Computed values

* TaW (Cmmm), +3% uniaxial strain along [010], other dimensions held: SevenNet-0 (machine-learned potential) total energy per atom referenced to zero strain 17.07 meV/atom, axial stress under uniaxial loading (tensile positive) 10.31 GPa
* ordered W0.5Mo0.5O3 (P21/m), -0.5% biaxial strain in the (001) plane: SevenNet-0 (machine-learned potential) total energy per atom referenced to zero strain 0.466 meV/atom, average in-plane stress (σxx + σyy)/2 (tensile > 0) -1.042 GPa
* In6As5Sb (Pm), +3% shear strain between [010] and [100]: r2SCAN total energy per atom referenced to zero strain 2.366 meV/atom, shear component of the stress tensor 0.867 GPa
* Sb2SeTe2, sheet, +1% biaxial strain in its plane: PBE total energy per atom referenced to zero strain 1.381 meV/atom, mean normal membrane stress (tension positive) 0.738 N/m
* B4 magnesium oxide, +4.5% shear strain between [11-20] and [1-100]: PBEsol total energy per atom referenced to zero strain 3.428 meV/atom, shear component of the stress tensor 2.021 GPa
* R8 silicon (R-3), +1% biaxial strain in the (0001) plane, other dimensions held: SCC-DFTB (tight binding) total energy per atom referenced to zero strain 2.810 meV/atom, average in-plane stress (σxx + σyy)/2 (tensile > 0) 2.430 GPa
* C5HfNbTa3 (I4mm), -1.5% biaxial strain in the (100) plane: SevenNet-l3i5 (machine-learned potential) total energy per atom referenced to zero strain 9.114 meV/atom, average in-plane stress (σxx + σyy)/2 (tensile > 0) -8.596 GPa
* zinc blende ZnS (F-43m), -1% biaxial strain in the (001) plane: PBEsol total energy per atom referenced to zero strain 1.168 meV/atom, average in-plane stress (σxx + σyy)/2 (tensile > 0) -0.972 GPa
* Hg2SO4 (P2/c), -1% biaxial strain in the (001) plane: PET-OMat-S+D3(BJ) (machine-learned potential) total energy per atom referenced to zero strain 0.540 meV/atom, average in-plane stress (σxx + σyy)/2 (tensile > 0) -0.493 GPa
* sodium bismuth titanate (NaBiTi2O6) (C2/m), +2% biaxial strain in the (100) plane: CHGNet 0.3.0 (machine-learned potential) total energy per atom referenced to zero strain 4.256 meV/atom, average in-plane stress (σxx + σyy)/2 (tensile > 0) 2.073 GPa
* Ba2H3NO6 (P-62m), +2% uniaxial strain along [0001]: PBE+D3(BJ) total energy per atom referenced to zero strain 1.212 meV/atom, axial stress under uniaxial loading (tensile positive) 1.482 GPa
* MoS8SnW2 (P3m1), -1% uniaxial strain along [11-20]: GFN1-xTB (tight binding) (remark: doubtful: it relaxed to a cell whose proportions differ from the given one's by over 8%) total energy per atom referenced to zero strain 0.967 meV/atom, axial stress under uniaxial loading (tensile positive) -1.854 GPa
* CdMnTe2 (Cm), -1.5% uniaxial strain along [100]: SevenNet-l3i5 (machine-learned potential) total energy per atom referenced to zero strain 0.710 meV/atom, axial stress under uniaxial loading (tensile positive) -0.437 GPa
* rock salt tin antimonide, -1% uniaxial strain along [001]: MACE-MPA-0 (machine-learned potential) total energy per atom referenced to zero strain 1.125 meV/atom, axial stress under uniaxial loading (tensile positive) -1.253 GPa
* ordered Cd0.5Hg0.5S (P3m1), +1.5% biaxial strain in the (0001) plane: LDA total energy per atom referenced to zero strain 3.203 meV/atom, average in-plane stress (σxx + σyy)/2 (tensile > 0) 1.385 GPa
* GeO6Si2 (C222), -2% biaxial strain in the (100) plane: PBEsol total energy per atom referenced to zero strain 6.153 meV/atom, average in-plane stress (σxx + σyy)/2 (tensile > 0) -3.276 GPa